Simulation summary

According to transition-state theory on rev-vdW-DF2//r2SCAN+rVV10, the reaction O-H* + Mo(NtBu)2(NMe2)2 → O-Mo(NtBu)2(NMe2)* + HNMe2 (Mo(NtBu)2(NMe2)2 = bis(tert-butylimido)bis(dimethylamido)molybdenum) at a full inhibitor layer of ethanol (bound by EtOH + OH* → C2H5O* + H2O; 5.4 per nm²) on amorphous Al₂O₃ surface bearing 7.2 OH groups per nm² (supercell area 1.11 nm², p_gas = 10 Pa) (remark: not checked against measurements; a surface atom is drawn up, over an unknown barrier; an unconfirmed saddle; crowded by its periodic images; one patch of a glass that a learned potential made; the slab has a lower form; with estimated vibrations) has a log10 of the surface reaction rate constant relative to the adsorbed state, k in s⁻¹, T = 250 °C of -16.4.
According to transition-state theory on HSE06-D3(BJ)//r2SCAN+rVV10, the reaction Ru(PhEt)(Et-chd) → RuC8H12(H)* + C8H10* (addition of the surface's N-H to its Et-chd ligand and its Ru, with what it took from the surface in brackets, in which further bonds part too; Ru(PhEt)(Et-chd) = (1-ethyl-1,4-cyclohexadiene)(ethylbenzene)ruthenium) on β-Si₃N₄(0001) with mixed OH/NH termination (6.0 and 6.0 groups per nm², respectively) (supercell area 1.50 nm², p_gas = 10 Pa) (remark: r2SCAN+rVV10 missed its lab check on sticking probabilities; a higher saddle may lie on the way; a lower path may exist; a spin crossing wasn't calculated; the slab has a lower form; with estimated vibrations) has a log10 of the surface reaction rate constant relative to the adsorbed state, k in s⁻¹, T = 250 °C of -11.9.
At the transition-state theory on rev-vdW-DF2//r2SCAN+rVV10 level, the reaction Hf(MeCp)2Me(OMe) → Hf(MeCp)2(OMe)* + Me* (Hf(MeCp)2Me(OMe) = methoxo(methyl)bis(methylcyclopentadienyl)hafnium) on amorphous TiO₂ surface bearing 4.1 OH groups per nm² (supercell area 1.46 nm², p_gas = 10 Pa) (remark: this method missed its lab check on sticking probabilities; a lower path may exist; one patch of a glass that a learned potential made; the saddle covers only part of the step; with estimated vibrations) shows a log10 of the surface reaction rate constant relative to the adsorbed state, k in s⁻¹, T = 250 °C of 4.8.
At the transition-state theory on optB88-vdW//r2SCAN+rVV10 level, the reaction aniline → NHPh* + H* (by N-H scission, opening one of the surface's Si-Si bonds) on Si(100) (2×1) reconstructed surface with every dimer atom capped by one Cl (supercell area 1.18 nm², p_gas = 10 Pa) (remark: r2SCAN+rVV10 missed its lab check on sticking probabilities; with estimated vibrations) shows a log10 of the surface reaction rate constant relative to the adsorbed state, k in s⁻¹, T = 250 °C of -2.7.
At the transition-state theory on HSE06-D3(BJ)//r2SCAN+rVV10 level, the reaction WF6 → WF5* + F* at a full inhibitor layer of bis(dimethylamino)dimethylsilane (bound by SiMe2(NMe2)2 + H* → SiC4H12N* + C2H7N; 2.1 per nm²), less one molecule per cell, on amorphous SiO₂ surface bearing 4.1 OH groups per nm² (supercell area 1.45 nm², p_gas = 10 Pa) (remark: not checked against measurements; one patch of a glass that a learned potential made; the reference layer relaxed to a lower form; the slab has a lower form; with estimated vibrations) shows a log10 of the surface reaction rate constant relative to the adsorbed state, k in s⁻¹, T = 400 °C of -3.1.
According to transition-state theory on optB88-vdW//r2SCAN+rVV10, the reaction [C2H3N3]* + Ru(tmm)(CO)3 → [C2H3N3]Ru(tmm)(CO)2* + CO (Ru(tmm)(CO)3 = tricarbonyl(trimethylenemethane)ruthenium) at a full inhibitor layer of 1,2,4-triazole (bound by triazole → C2H3N3*; 3.8 per nm²), less one molecule per cell, on bare Ru(0001) slab (supercell area 1.57 nm², p_gas = 10 Pa) (remark: not checked against measurements; from a constrained structure, not a true saddle; the rate leaves out the wait in a deeper state, so may be far too fast; the top may be a constrained point on the way into the layer; with estimated vibrations) has a log10 of the surface reaction rate constant relative to the adsorbed state, k in s⁻¹, T = 250 °C of 8.7.
According to transition-state theory on rev-vdW-DF2//r2SCAN+rVV10, the reaction MoO2Cl* + H2 → MoHOCl(OH)* on O-MoO₂Cl*-bearing amorphous HfO₂ surface with 6.7 OH per nm², made by O-H* + MoO₂Cl₂ → O-MoO₂Cl* + HCl (supercell area 1.19 nm², p_gas = 10 Pa) (remark: not checked against measurements; a lower path may exist; one patch of a glass that a learned potential made; with estimated vibrations) has a log10 of the surface reaction rate constant relative to the adsorbed state, k in s⁻¹, T = 250 °C of -3.1.
At the transition-state theory on optB88-vdW//r2SCAN+rVV10 level, the reaction O-H* + Ru(tmm)(CO)3 → O-Ru(CO)3(tmm·H)* (Ru(tmm)(CO)3 = tricarbonyl(trimethylenemethane)ruthenium) at a full inhibitor layer of bis(dimethylamino)dimethylsilane (bound by SiMe2(NMe2)2 + H* → SiC4H12N* + C2H7N; 1.4 per nm²), less one molecule per cell, on native copper oxide modeled as Cu₂O(100) with 5.6 bridging OH nm⁻² (supercell area 1.43 nm², p_gas = 10 Pa) (remark: not checked against measurements; with estimated vibrations) shows a log10 of the surface reaction rate constant relative to the adsorbed state, k in s⁻¹, T = 250 °C of 5.5.
At the transition-state theory on rev-vdW-DF2//r2SCAN+rVV10 level, the reaction [C6H5N]H* + Ru(EtCp)2 → [C6H5N]Ru(EtCp)* + EtCpH (Ru(EtCp)2 = bis(ethylcyclopentadienyl)ruthenium) at a full inhibitor layer of aniline (bound by aniline → C6H6N* + ½ H2; 2.0 per nm²), less one molecule per cell, on bare Co(0001) (1.47 nm² cell, gas at 10 Pa) (remark: not checked against measurements; with estimated vibrations) shows a log10 of the surface reaction rate constant relative to the adsorbed state, k in s⁻¹, T = 250 °C of -7.1.
At the transition-state theory on HSE06-D3(BJ)//r2SCAN+rVV10 level, the reaction O-H* + Ru(tmm)(CO)3 → O-Ru(CO)3(tmm·H)* (Ru(tmm)(CO)3 = tricarbonyl(trimethylenemethane)ruthenium) on OH-functionalized 4H-SiC(0001) with one group on each top-layer Si atom (supercell area 0.98 nm², p_gas = 10 Pa) (remark: r2SCAN+rVV10 missed its lab check on sticking probabilities; on the hexagonally stacked one of this polytype's two terraces; with estimated vibrations) shows a log10 of the surface reaction rate constant relative to the adsorbed state, k in s⁻¹, T = 250 °C of -5.8.
At the transition-state theory on optB88-vdW//r2SCAN+rVV10 level, the reaction HfCl4 → HfCl3* + Cl* on hydroxylated monoclinic ZrO2(-111), with 4.5 bridging OH per nm² (1.33 nm² cell, gas at 10 Pa) (remark: r2SCAN+rVV10 missed its lab check on sticking probabilities; an unconfirmed saddle; includes a rearrangement of the surface; the saddle may be that of another motion; with estimated vibrations) shows a log10 of the surface reaction rate constant relative to the adsorbed state, k in s⁻¹, T = 250 °C of 0.3.
At the transition-state theory on optB88-vdW//r2SCAN+rVV10 level, the reaction MoO2Cl2 → MoO2Cl* + Cl* at a full inhibitor layer of butylphosphonic acid (bound by BuPO3H2 → PC4H10O3* + ½ H2; 5.4 per nm²), less one molecule per cell, on bare W(110) (1.48 nm² cell, gas at 10 Pa) (remark: not checked against measurements; from a constrained structure, not a true saddle; the adsorbed precursor is ionized, so this holds only at about one per cell; the inhibitors move aside, over an unknown barrier; the reference layer relaxed to a lower form; the top may be a constrained point on the way into the layer; with estimated vibrations) shows a log10 of the surface reaction rate constant relative to the adsorbed state, k in s⁻¹, T = 400 °C of 4.9.